First-principles data

[r²SCAN+rVV10] polar o-phase (Pca21) ZrO2 (111) film with 5 layers of metal ions and vacuum on both sides, c as the polar axis, uptake of 2 H2O per surface plus transfer of 1 H⁺ from the positive to the negative surface, cell area 46 Å² (remark: not checked against measurements): cation layer 1–2 spacing change vs. bulk (layer 1 at the positive polar face) = 0.0 %, cation layer 2–3 spacing change vs. bulk (layer 1 at the positive polar face) = -0.3 %, cation layer 3–4 spacing change vs. bulk (layer 1 at the positive polar face) = -0.1 %, cation layer 4–5 spacing change vs. bulk (layer 1 at the positive polar face) = 0.0 %
[r²SCAN+rVV10] Pbcn Hf0.5Zr0.5O2 (001) slab in vacuum (2 cation layers), orientation given in the axes of a 5.0 × 5.7 × 5.2 Å cell, Hf planes alternating with Zr planes, both faces clean (remark: this method missed its lab check; the film left that phase as it relaxed, and what it became depends on the search): percentage change from bulk in the separation of cation layers 1 and 2 (labelled from the surface inwards, mean of upper and lower faces) = 5.5 %